Calculated properties

## free pair of neutral ruthenium and xenon atoms, zero of energy at infinitely separated atoms, lowest electronic state obtained
scalar-relativistic ωB97M-V results
remark: not checked against measurements
potential energy of interaction with the atoms 0.35 Å apart: 8922.9 eV
potential energy of interaction with the atoms 0.4 Å apart: 6164.0 eV
potential energy of interaction with the atoms 0.45 Å apart: 4456.3 eV
potential energy of interaction with the atoms 0.5 Å apart: 3315.4 eV
potential energy of interaction with the atoms 0.6 Å apart: 1892.5 eV
potential energy of interaction with the atoms 0.7 Å apart: 1096.1 eV

## free pair of neutral sodium and thallium atoms, zero of energy at infinitely separated atoms, lowest electronic state obtained
scalar-relativistic Hartree-Fock results
remark: not checked against measurements; lacks spin-orbit coupling, which matters here
potential energy of interaction with the atoms 0.9 Å apart: 183.6 eV
potential energy of interaction with the atoms 1 Å apart: 119.8 eV
potential energy of interaction with the atoms 1.1 Å apart: 78.36 eV
potential energy of interaction with the atoms 1.2 Å apart: 51.38 eV
potential energy of interaction with the atoms 1.3 Å apart: 34.27 eV
potential energy of interaction with the atoms 1.4 Å apart: 23.31 eV

## V + V system (two neutral atoms in free space), zero of energy at infinitely separated atoms, lowest electronic state obtained
scalar-relativistic r²SCAN results
remark: not checked against measurements; r2SCAN's free V atom has a configuration that isn't the lowest in CCSD(T)
potential energy of interaction with the atoms 0.8 Å apart: 155.3 eV
potential energy of interaction with the atoms 0.9 Å apart: 88.27 eV
potential energy of interaction with the atoms 1 Å apart: 50.53 eV
potential energy of interaction with the atoms 1.1 Å apart: 28.00 eV
potential energy of interaction with the atoms 1.2 Å apart: 14.34 eV
potential energy of interaction with the atoms 1.3 Å apart: 6.230 eV

## free pair of neutral oxygen and osmium atoms, zero of energy at infinitely separated atoms, lowest electronic state obtained
scalar-relativistic CCSD(T) results
remark: not checked against measurements
potential energy of interaction with the atoms 0.6 Å apart: 484.7 eV
potential energy of interaction with the atoms 0.7 Å apart: 264.1 eV